Calculated properties

Task: estimate the PBEsol result for Sn3Ge5 (space group Cm).
Answer: density of electronic states g(E) within roughly 0.4 eV on either side of the Fermi level 0.109 states/eV per atom

Q: What does HISS give for Sn substituting for Al in a sheet of AlCl3 (1 in 8)?
A: The VBM depth below vacuum is 6.4 eV.

Task: estimate the PBEsol result for substitutional Au on the Ir site in MoCr4Ir (space group #216) (substituted fraction x = 1/4).
Answer: a-axis length 6.674 Å, ⟨d⟩ from the doped site to its 16 NNs 2.810 Å and change in average atomic volume 0.778 %

Q: What does HISS give for the (10-10) surface of Hf4In2BN (space group P-3m1) (5.8 Å film)?
A: The calculated band gap is 0.0 eV.

Task: estimate the GAM result for the (100) facet of RuB (space group #71) (film 8.7 angstroms in thickness).
Answer: E_vac − EF 4.7 eV

Task: estimate the HISS result for the (110) facet of ordered SnS0.2Se0.8 (space group #139) (film 11.8 angstroms in thickness).
Answer: calculated smallest direct gap 1.242 eV

Q: What does rSCAN give for substitutional Ga on the Al site in purple plague (AuAl2) (space group #225) (substituted fraction x = 1/16) (remark: doubtful: it includes the strain energy of another functional's geometry)?
A: The substitutional energy is 0.4 eV.

Q: What does HSE06 give for S substituting for Se in MgIn2Se4 (space group I-42m) (3.12% S)?
A: The calculated largest energy gap near the Fermi level is 2.003 eV and the calculated energy gap between occupied and unoccupied states is 2.003 eV.

Task: estimate the r2SCAN+rVV10 result for the (110) facet of Ta4MoVC6 (space group #12) (film 8.8 angstroms in thickness).
Answer: E_vac − EF 3.8 eV

Task: estimate the HSE06 result for the (100) facet of V5Au (space group #65) (film 6.5 angstroms in thickness).
Answer: density of electronic states g(E) within roughly 0.2 eV on either side of the Fermi level 0.814 states/eV per atom

Task: estimate the EAM (force field) result for the (110) facet of PtAuAg2 (space group #25) (film 6.9 angstroms in thickness).
Answer: γ_surf 1.2 J m-2

Task: estimate the LDA+SOC result for the (001) facet of UWC2 (space group #62) (film 5.5 angstroms in thickness).
Answer: density of electronic states g(E) within roughly 0.2 eV on either side of the Fermi level 1.520 states/eV per atom

Q: What does SevenNet-0 (machine-learned potential) give for a neutral Ge-site vacancy (site 4 of 10) in SnGe10Si (space group #8) (36-site supercell, all Δμ = 0 relative to the elemental phases)?
A: The formation energy is 1.1 eV.

Task: estimate the HSE06 result for Pd substituting for Rh (site 2 of 4) in Ca3Rh8In (space group R3m) (1 in 32).
Answer: density of electronic states g(E) within roughly 0.4 eV on either side of the Fermi level 0.587 states/eV per atom

Task: estimate the HSE06 result for the (010) facet of RuSbAs (space group #14) (film 12.8 angstroms in thickness) (remark: doubtful: it includes the strain energy of another functional's geometry).
Answer: γ_surf 1.3 J m-2

Q: What does WC give for a sheet of In2Ga2S3Se (remark: doubtful)?
A: The VBM depth below vacuum is 6.2 eV.

Task: estimate the r2SCAN result for Pt substituting for Bi in rhombohedral BiFeO3 (space group R3c) (1 in 8) (remark: doubtful).
Answer: change in average atomic volume -1.732 %

Task: estimate the PBEsol result for the (11-20) facet of ordered Ba0.5Sr0.5F (space group #166) (film 6.6 angstroms in thickness).
Answer: calculated band gap 0.0 eV

Task: estimate the PBEsol result for a neutral C-site vacancy (site 2 of 2) in Ti6RuAlC4 (space group #187) (48-site supercell, all Δμ = 0 relative to the elemental phases).
Answer: formation energy 1.7 eV

Task: estimate the r2SCAN result for substitutional Cu on the Zn site (site 2 of 3) in Ba2Zn4In3Sn (space group #21) (substituted fraction x = 1/12) (remark: doubtful).
Answer: substitutional energy 0.5 eV

Q: What does r2SCAN give for Ga substituting for Ge in Li2SnGeS4 (space group Cm) (1 in 4)?
A: The a-axis length is 8.449 Å, the b-axis lattice constant is 9.092 Å, the lattice parameter c is 5.992 Å, the ⟨d⟩ from the doped site to its 4 NNs is 2.276 Å and the change in average atomic volume is 0.186 %.

Q: What does r2SCAN give for the (100) facet of Ti3MoC4 (space group #139) (film 8.6 angstroms in thickness)?
A: The average nearest-neighbor distance is 2.091 Å, the geometric slab thickness excluding atomic radii is 6.553 Å and the shortest interatomic distance d_min is 1.946 Å.

Q: What does PBEsol give for a neutral Ni-site vacancy (12-fold site) in Ni7Cu2 (space group #189) (27 atoms per supercell)?
A: The density of electronic states g(E) within roughly 0.4 eV on either side of the Fermi level is 1.509 states/eV per atom, the spin polarisation in the vicinity of the Fermi level is -56.06 %, the total spin magnetic moment of the cell is 10.78 μ_B and the largest atomic spin magnetic moment is 0.704 μ_B.

Task: estimate the r2SCAN result for Ni3Si (space group #194).
Answer: density of electronic states g(E) within roughly 0.4 eV on either side of the Fermi level 0.761 states/eV per atom